Computed values

Within SevenNet-0 (machine-learned potential), PbSi4Ge5 (space group Imm2) is found to have a formation enthalpy of 0.10 eV atom⁻¹.
Within r²SCAN, Zr4TiC2N3 (space group I4/mmm) is found to have a formation enthalpy of -1.61 eV atom⁻¹.
Within PET-OMat-S (machine-learned potential), lithium indium phosphide (Li5InP) (space group P4/mmm) is found to have a formation enthalpy of -0.42 eV atom⁻¹.
Within rev-vdW-DF2, Ge2VSbTe5 (space group P3m1) is found to have a formation enthalpy of -0.11 eV atom⁻¹.
potassium yttrium titanium oxide (KYTi2O6) (space group Amm2) was studied in SevenNet-0 (machine-learned potential), where its formation enthalpy equals -3.03 eV atom⁻¹.
Within r²SCAN, Nb3W3Co6Ni intermetallic (space group Cm) (remark: doubtful: it includes the strain energy of another functional's geometry) is found to have a formation enthalpy of -0.01 eV atom⁻¹.
In2ScAlN4 (space group I-4) was studied in MACE-MPA-0 (machine-learned potential), where its formation enthalpy equals -0.72 eV atom⁻¹.
Within DFT-LDA, tetragonal tin monoxide is found to have a formation enthalpy of -1.54 eV atom⁻¹. When it is measured, the formation enthalpy is -68.4 kcal/mol (single crystal, 298 K).